When a surface Si atom (bonded to H and 2 Si, and to O of the adsorbate; 1.6 Å below the adsorbate-free surface's top heavy atom) beside reacted N2O (split into N2 (with no bond to the surface) and O (on Si)) on silicon (100) surface (2×1) whose dimers each carry one hydrogen atom and one NH2 group, with all the groups on the same side of the row (θ = 0.85 nm⁻²) is calculated with r2SCAN on r2SCAN+rVV10 geometries (remark: other products may be lower), the ground-state QTAIM charge of Si is 1.49 e and the Bader atomic charge q(Si) in the core-hole final state, hole charge counted is 0.49 e.

When the Al_Si–B_C complex in 4H-SiC (4H polytype, charge 0, on the C site with 4 Si at 1.89 Å and the Si site with 4 C at 1.89 to 1.90 Å, atom: Si with 3 C at 1.87 to 1.93 Å and 1 B at 1.93 Å, 1.9 Å from the defect) is calculated with DFT-r2SCAN, the Si Bader charge q (ground state) is 2.57 e and the shift in the QTAIM atomic charge of Si from its value in the defect-free crystal is -0.16 e.

When a surface Si atom (bonded to 3 Ge, and to Zr of the adsorbate; 0.2 Å above the adsorbate-free surface's top heavy atom) beside the adsorbed product of the step Si-H* + ZrCp(NMe2)3 → Si-Zr(C5H5)(NMe2)2* + HNMe2 on Si0.5Ge0.5(100)(2×1) surface with one hydrogen atom bonded to each end of every dimer (θ = 0.82 nm⁻²) is calculated with r2SCAN on r2SCAN+rVV10 geometries (remark: one random arrangement of the alloy; the product may have lower forms), the ground-state QTAIM charge of Si is -0.01 e and the Bader atomic charge q(Si) in the core-hole final state, hole charge counted is -0.72 e.

When a Si atom (in C4H13N2O3Si; bonded to H and 2 N, and to O of the surface) of the adsorbed product of the step O-SiH(NMe2)2* + O3 → O-SiH(NMe2)(NMeCH2-OOOH)* (earlier: SiH(NMe2)3 binds at O-H and loses NMe2 as HNMe2) on α-cristobalite SiO2(101) with 4.9 single silanols per nm² (coverage 0.61 per nm²) is calculated with r2SCAN on r2SCAN+rVV10 geometries (remark: the product may have lower forms), the ground-state QTAIM charge of Si is 3.01 e, the Bader atomic charge q(Si) in the core-hole final state, hole charge counted is 2.84 e and the ΔN_Bader of the adsorbate (core-hole state minus ground state, overestimates charge transfer) is 0.22.